First-principles data

OH-terminated amorphous SiO2 (4.1 OH nm⁻²), tricarbonyl(trimethylenemethane)ruthenium adsorbed on a full inhibitor layer of butyltrihydroxysilane (bound by Si(nBu)(OH)3 + H* → SiC4H11O2* + H2O; 2.8 per nm²), less one molecule per cell,, 1.45 nm² cell by ωB97M-V//r2SCAN+rVV10 (remark: not checked against measurements; one patch of a glass that a learned potential made; the slab has a lower form) -> molecular adsorption energy (negative if bound) -0.71 eV
non-crystalline Si3N4 with 4.3 surface NH2 and 4.3 surface NH per square nanometer, trimethylamine adsorbed, 1.16 nm² cell by rev-vdW-DF2//r2SCAN+rVV10 (remark: not checked against measurements; one patch of a glass that a learned potential made; the slab has a lower form) -> molecular adsorption energy (negative if bound) -0.52 eV
clean tungsten (110) surface, tetrakis(dimethylamido)hafnium adsorbed on a full inhibitor layer of aniline (bound by aniline → C6H6N* + ½ H2; 2.0 per nm²), less one molecule per cell,, 1.48 nm² cell by optB88-vdW//r2SCAN+rVV10 (remark: not checked against measurements) -> molecular adsorption energy (negative if bound) -2.17 eV